First-principles data

Compound, Symmetry, Theory, Energy of mixing from SiGe and SiSn in the C2/c structure [meV/atom]
ordered Si0.5Sn0.25Ge0.25, "Cc, #9", r²SCAN+rVV10, 8.764